Simulation summary

Formula  Case  Functional  Remark  Defect formation energy at the boundary minus that of the same defect in bulk CoSi2 [eV]
diffusion of the interstitial O along the coincidence interface of Si-terminated CoSi2(111) with Ru(0001)  matched at 7:13 surface cells, rotated by 5.2°, Ru strained by 2% and 2%  DFT (PBEsol)  the same calculation in r2SCAN missed its lab check; an idealized interface  -0.77